Computed values

bare Rh(111), surface Rh atom (bonded to H and 9 Rh, and to S of the adsorbate; 0.1 Å above the adsorbate-free surface's top heavy atom) beside reacted MeSH (split into CH3S (on Rh) and H (on Rh)), coverage 1.01 per nm² by PBEsol ΔSCF on r2SCAN+rVV10 geometries (remark: its lab check passed, but had no case like this; other products may be lower) => Rh 3d5/2 core-level binding energy (CLBE, Fermi-level reference, aligned to one measured peak) 307.06 eV, XPS chemical shift of Rh 3d5/2 from the substrate component -0.15 eV